DFT results

Au-Ag compound Au4Ag in C2/m, (110) slab, t_film = 6.9 Å / rMS-RPBEl / work function: 4.91 eV
Bi2Te3-type In2Te3 in R-3m, sheet, 1 layer / r2SCAN+D3(BJ) / work function: 5.60 eV